{"formula": "InSb (F-43m) with Se on 6.25% of the Sb sites (9.0×10²⁰ cm⁻³)", "case": "periodic array of neutral dopants, at the undoped r2SCAN+rVV10 lattice, no spin-orbit coupling", "xc": "LAK on r²SCAN geometries", "remark": "not checked against measurements", "band velocity at E_F normalised to the undoped value after correction for band folding by the dopant array": 0.94, "spectral weight of the unfolded band at the Fermi surface [%]": 74, "contribution of selenium orbitals to the band on the Fermi surface (FS) [%]": 4.9, "Fermi-surface band character from the original atom on the dopant site, before substitution [%]": 3.1}
{"formula": "crystalline AlSb (F-43m) containing 6.25 Mg_Al impurities per hundred Al sites (1.1×10²¹ cm⁻³)", "case": "periodic array of neutral dopants, at the undoped r2SCAN+rVV10 lattice, no spin-orbit coupling", "xc": "LAK on r²SCAN geometries", "remark": "not checked against measurements", "band velocity at E_F normalised to the undoped value after correction for band folding by the dopant array": 0.94, "spectral weight of the unfolded band at the Fermi surface [%]": 82, "contribution of magnesium orbitals to the band on the Fermi surface (FS) [%]": 1.2, "Fermi-surface band character from the original atom on the dopant site, before substitution [%]": 1.0}
{"formula": "fluorine-doped 2H-WSe2 (P63/mmc) at a doping level of 3.2×10²⁰ atoms/cm³ (1% Se-site substitution)", "case": "bulk layered crystal, periodic array of neutral dopants, at the undoped r2SCAN+rVV10 lattice, site symmetry m, no spin-orbit coupling", "xc": "r²SCAN on r²SCAN+rVV10 geometries", "remark": "not checked against measurements; another form is close in energy, and other methods may prefer it", "conduction band velocity normalized to the undoped band's at the level one electron per dopant would reach (corrected for the dopant array's band folding)": 0.80, "Bloch character of the unfolded conduction band at the filling level for one electron per dopant atom [%]": 69, "F contribution to the conduction band at the energy reached by filling it with one electron per dopant [%]": 1.4, "percentage contribution of the replaced atom to the undoped conduction band, at the level it would fill to if each dopant gave one electron [%]": 0.3}
{"formula": "β polymorph of Ga2O3 (C2/m) with 6.3×10²⁰ thallium atoms per cm³ in place of 1.67% of its gallium atoms", "case": "periodic array of neutral dopants, site beside 6 O, at the undoped r2SCAN lattice, site symmetry m, no spin-orbit coupling", "xc": "DFT (r2SCAN)", "remark": "not checked against measurements; another form is close in energy, and other methods may prefer it", "conduction band velocity normalized to the undoped band's at the level one electron per dopant would reach (corrected for the dopant array's band folding)": 0.94, "Bloch character of the unfolded conduction band at the filling level for one electron per dopant atom [%]": 86, "Tl contribution to the conduction band at the energy reached by filling it with one electron per dopant [%]": 11, "percentage contribution of the replaced atom to the undoped conduction band, at the level it would fill to if each dopant gave one electron [%]": 0.9}
{"formula": "SnO2 (tetragonal, P42/mnm) with 2.08% As occupancy of the Sn site (5.7×10²⁰ cm⁻³)", "case": "periodic array of neutral dopants, at the undoped r2SCAN lattice, no spin-orbit coupling", "xc": "LAK on r²SCAN geometries", "remark": "not checked against measurements", "band velocity at E_F normalised to the undoped value after correction for band folding by the dopant array": 0.95, "spectral weight of the unfolded band at the Fermi surface [%]": 80, "contribution of arsenic orbitals to the band on the Fermi surface (FS) [%]": 8.3, "Fermi-surface band character from the original atom on the dopant site, before substitution [%]": 1.2}
{"formula": "crystalline BP (F-43m) containing 3.12 Se_P impurities per hundred P sites (1.3×10²¹ cm⁻³)", "case": "periodic array of neutral dopants, at the undoped r2SCAN lattice, no spin-orbit coupling", "xc": "TASK on r²SCAN geometries", "remark": "not checked against measurements", "band velocity at E_F normalised to the undoped value after correction for band folding by the dopant array": 0.96, "spectral weight of the unfolded band at the Fermi surface [%]": 91, "contribution of selenium orbitals to the band on the Fermi surface (FS) [%]": 4.2, "Fermi-surface band character from the original atom on the dopant site, before substitution [%]": 1.9}
{"formula": "Sn-doped cubic BN (F-43m) with 1.56% of the B sites substituted (1.3×10²¹ cm⁻³)", "case": "periodic array of neutral dopants, at the undoped r2SCAN lattice, no spin-orbit coupling", "xc": "DFT (r2SCAN)", "remark": "not checked against measurements", "band velocity at E_F normalised to the undoped value after correction for band folding by the dopant array": 0.95, "spectral weight of the unfolded band at the Fermi surface [%]": 95, "contribution of tin orbitals to the band on the Fermi surface (FS) [%]": 7.5, "Fermi-surface band character from the original atom on the dopant site, before substitution [%]": 0.9}
{"formula": "Mo-doped In2O3 (Ia-3, 4.8×10²⁰ cm⁻³, 1.56% of In sites substituted)", "case": "periodic array of neutral dopants, site beside 6 O, at the undoped r2SCAN lattice, site symmetry -3, no spin-orbit coupling", "xc": "LAK on r²SCAN geometries", "remark": "not checked against measurements; another form is close in energy, and other methods may prefer it; dopant states pin the Fermi level, so the carrier count is an estimate", "band velocity relative to the undoped band's (corrected for the array's band folding, conduction band, at the level that 0.5 electrons per dopant would reach)": 0.97, "spectral weight kept by the unfolded band (conduction band, at the level that 0.5 electrons per dopant would reach) [%]": 95, "share of the band on Mo (conduction band, at the level that 0.5 electrons per dopant would reach) [%]": 2.9, "share of the band on the replaced atom before doping (conduction band, at the level that 0.5 electrons per dopant would reach) [%]": 1.0}
{"formula": "crystalline GaSb (F-43m) containing 6.25 Si_Sb impurities per hundred Sb sites (1.1×10²¹ cm⁻³)", "case": "periodic array of neutral dopants, at the undoped r2SCAN+rVV10 lattice, no spin-orbit coupling", "xc": "DFT (r2SCAN)", "remark": "not checked against measurements", "band velocity at E_F normalised to the undoped value after correction for band folding by the dopant array": 0.99, "spectral weight of the unfolded band at the Fermi surface [%]": 99, "contribution of silicon orbitals to the band on the Fermi surface (FS) [%]": 2.8, "Fermi-surface band character from the original atom on the dopant site, before substitution [%]": 4.7}
{"formula": "Br-doped wurtzite CdS (P6₃mc) with Br on 2.78% of the S sites (5.5×10²⁰ cm⁻³)", "case": "periodic array of neutral dopants, at the undoped r2SCAN+rVV10 lattice, no spin-orbit coupling", "xc": "LAK on r²SCAN geometries", "remark": "not checked against measurements", "band velocity at E_F normalised to the undoped value after correction for band folding by the dopant array": 0.99, "spectral weight of the unfolded band at the Fermi surface [%]": 99, "contribution of bromine orbitals to the band on the Fermi surface (FS) [%]": 1.3, "Fermi-surface band character from the original atom on the dopant site, before substitution [%]": 1.4}
{"formula": "AlP (F-43m) with S replacing 1.56% of the P atoms (3.8×10²⁰ cm⁻³)", "case": "periodic array of neutral dopants, at the undoped r2SCAN lattice, no spin-orbit coupling", "xc": "DFT (r2SCAN)", "remark": "not checked against measurements", "band velocity at E_F normalised to the undoped value after correction for band folding by the dopant array": 1, "spectral weight of the unfolded band at the Fermi surface [%]": 96, "contribution of sulfur orbitals to the band on the Fermi surface (FS) [%]": 1.8, "Fermi-surface band character from the original atom on the dopant site, before substitution [%]": 0.7}